Calculated properties

We ran TASK on r²SCAN geometries on AlN (space group P63mc) doped with 1.3×10²¹ cm⁻³ Sb (2.78% of the N sublattice) (periodically doped with neutral impurities, r2SCAN cell parameters from before doping, excluding SOC) (remark: not checked against measurements) and found that its number of free carriers per dopant in the host's bands is 0.00.
When In-site-doped InP (F-43m) with 6.1×10²⁰ Tl atoms per cm³ (3.12% of that sublattice) (periodically repeated neutral impurity, at the pure host's r2SCAN+rVV10 lattice constants, SOC not included) is calculated with HSE06 on r²SCAN geometries (remark: not checked against measurements), the number of free carriers per dopant in the host's bands is 0.00, the calculated band gap of the undoped host is 1.393 eV and the calculated gap between the doped cell's filled and empty bands (at the sampled k-points) is 1.334 eV.
When 4H-SiC (P63mc) doped with 7.6×10²⁰ cm⁻³ Mg (1.56% of the C sublattice) (neutral dopants in a periodic cell, on a hexagonal site adjacent to 4 Si, pure-host r2SCAN lattice, site symmetry m, spin-orbit coupling excluded) is calculated with LAK on r²SCAN geometries (remark: not checked against measurements; another form is close in energy, and other methods may prefer it; one dopant per cell can't show mixed charge states), the number of free carriers per dopant in the host's bands is 0.00.
When V-doped InGaZnO$_4$ (R3m, 11.1% of Ga sites substituted, 1.4×10²¹ cm⁻³) (crystal with separate Ga and Zn layers, neutral dopants in a periodic supercell, undoped r2SCAN lattice parameters, C$_s$ site symmetry, without SOC) is calculated with HSE06 on r²SCAN geometries (remark: not checked against measurements; another form is close in energy, and other methods may prefer it; one dopant per cell can't show mixed charge states), the number of free carriers per dopant in the host's bands is 0.00.
When Ge-doped 2H-WSe$_2$ (P63/mmc) with 2.08% of Se sites substituted (6.7×10²⁰ cm⁻³) (layered bulk, periodic dopants (q = 0), undoped r2SCAN+rVV10 cell, w/o SOC) is calculated with LAK on r²SCAN+rVV10 geometries (remark: not checked against measurements; one dopant per cell can't show mixed charge states), the number of free carriers per dopant in the host's bands is 0.00.
We ran r2SCAN on Sn-doped MgZnO$_2$ (Pmc2₁), 6.25% Sn_Mg, 1.3×10²¹ cm⁻³ (ordered-alloy model without spin-orbit coupling, periodic arrangement of neutral dopant atoms, undoped bulk r2SCAN cell dimensions) (remark: not checked against measurements; one dopant per cell can't show mixed charge states) and found that its number of free carriers per dopant in the host's bands is 0.00.
When B-substituted In$_2$O$_3$ (Ia-3, 3.12% of In atoms replaced, dopant density 9.5×10²⁰ cm⁻³) (ordered neutral dopants, site CN = 6 (O neighbors), undoped-host lattice (r2SCAN), site sym. 1, w/o SOC) is calculated with r2SCAN (remark: not checked against measurements; another form is close in energy, and other methods may prefer it), the number of free carriers per dopant in the host's bands is 0.00.
We ran LAK on r²SCAN geometries on rutile GeO2 (P42/mnm) with Hf on 4.17% of the Ge sites (1.5×10²¹ cm⁻³) (periodic array of neutral dopants, at the undoped r2SCAN lattice, no spin-orbit coupling) (remark: not checked against measurements) and found that its number of free carriers per dopant in the host's bands is 0.00.
When Ru-doped 2H-WS$_2$ (P63/mmc) with 4.17% of W sites substituted (7.7×10²⁰ cm⁻³) (bulk van der Waals crystal, ordered neutral dopants, lattice fixed at undoped-host r2SCAN+rVV10 values, mm2 (C2v) site, without spin-orbit coupling) is calculated with TASK on r²SCAN+rVV10 geometries (remark: not checked against measurements; another form is close in energy, and other methods may prefer it; one dopant per cell can't show mixed charge states), the number of free carriers per dopant in the host's bands is 0.00.
We ran LAK on r²SCAN geometries on hexagonal AlN (P63mc) in which Si substitutes for 1.39% of the Al (dopant concentration 6.7×10²⁰ cm⁻³) (periodic neutral doping, host r2SCAN lattice, single mirror plane at the site, without spin-orbit coupling) (remark: not checked against measurements; another form is close in energy, and other methods may prefer it; one dopant per cell can't show mixed charge states) and found that its number of free carriers per dopant in the host's bands is 0.00.
When 2H-WS$_2$ (P63/mmc) doped on the S site to F/(F + S) = 6.25% (2.3×10²¹ cm⁻³) (bulk van der Waals crystal, ordered neutral dopants, lattice fixed at undoped-host r2SCAN+rVV10 values, m (Cs) site, without spin-orbit coupling) is calculated with HSE06 on r²SCAN+rVV10 geometries (remark: not checked against measurements; another form is close in energy, and other methods may prefer it; one dopant per cell can't show mixed charge states), the number of free carriers per dopant in the host's bands is 0.00.
When InAlP2 (P-4m2) with O on 6.25% of the P sites (1.4×10²¹ cm⁻³) (ordered alloy, periodic array of neutral dopants, at the undoped r2SCAN lattice, no spin-orbit coupling) is calculated with LAK on r²SCAN geometries (remark: not checked against measurements; one dopant per cell can't show mixed charge states), the number of free carriers per dopant in the host's bands is 0.00.
When titanium-doped 4H-SiC (P6_3mc) containing 1.3×10²¹ cm⁻³ of substitutional Ti_Si (2.78% of that sublattice) (ordered neutral k-site dopants, 4 C neighbors, undoped-host lattice (r2SCAN), site sym. 3m, w/o SOC) is calculated with r2SCAN (remark: not checked against measurements; another form is close in energy, and other methods may prefer it), the number of free carriers per dopant in the host's bands is 0.00.
When InP (F-43m) with As on 6.25% of the P sites (1.2×10²¹ cm⁻³) (periodic array of neutral dopants, at the undoped r2SCAN+rVV10 lattice, no spin-orbit coupling) is calculated with r2SCAN (remark: not checked against measurements), the number of free carriers per dopant in the host's bands is 0.00.
When Si$_3$Ge (space group P-4m2) in which O replaces 6.25% of the Ge atoms (7.5×10²⁰ cm⁻³) (ordered alloy, periodic array of neutral dopants, at the undoped r2SCAN lattice, site symmetry mm2, no spin-orbit coupling) is calculated with HSE06 on r²SCAN geometries (remark: not checked against measurements; one dopant per cell can't show mixed charge states), the number of free carriers per dopant in the host's bands is 0.00.
When Si (Fd-3m) with V on 1.56% of the Si sites (7.7×10²⁰ cm⁻³) (periodic array of neutral dopants, at the undoped r2SCAN lattice, no spin-orbit coupling) is calculated with LAK on r²SCAN geometries (remark: not checked against measurements; one dopant per cell can't show mixed charge states), the number of free carriers per dopant in the host's bands is 0.00.
When substitutionally Hf-doped MgZnO$_2$ (Pmc21), Hf_Zn on 3.12% of the Zn sites, 6.6×10²⁰ cm⁻³ (ordered-alloy model without spin-orbit coupling, periodic arrangement of neutral dopant atoms, undoped bulk r2SCAN cell dimensions) is calculated with LAK on r²SCAN geometries (remark: not checked against measurements; one dopant per cell can't show mixed charge states), the number of free carriers per dopant in the host's bands is 0.00.
When cubic SrTiO3 (Pm-3m) with Si on 3.7% of the Ti sites (6.2×10²⁰ cm⁻³) (periodic array of neutral dopants, at the undoped r2SCAN lattice, no spin-orbit coupling) is calculated with LAK on r²SCAN geometries (remark: not checked against measurements), the number of free carriers per dopant in the host's bands is 0.00.
When HfS$_2$ (P-3m1) with 2.08% of the Hf sites occupied by V (3.1×10²⁰ cm⁻³) (layered bulk, periodic dopants (q = 0), undoped r2SCAN+rVV10 cell, w/o SOC) is calculated with r²SCAN on r²SCAN+rVV10 geometries (remark: not checked against measurements; one dopant per cell can't show mixed charge states), the number of free carriers per dopant in the host's bands is 0.00.
When cubic SrTiO3 (Pm-3m) with Hf on 6.25% of the Ti sites (1.0×10²¹ cm⁻³) (periodic array of neutral dopants, at the undoped r2SCAN lattice, no spin-orbit coupling) is calculated with r2SCAN (remark: not checked against measurements; forms that distort the whole host were lower), the number of free carriers per dopant in the host's bands is 0.00.
We ran r2SCAN on InGaZnO4 (R3m) with Lu on 6.25% of the Ga sites (7.7×10²⁰ cm⁻³) (crystal with Ga and Zn in separate layers, periodic array of neutral dopants, at the undoped r2SCAN lattice, no spin-orbit coupling) (remark: not checked against measurements) and found that its number of free carriers per dopant in the host's bands is 0.00.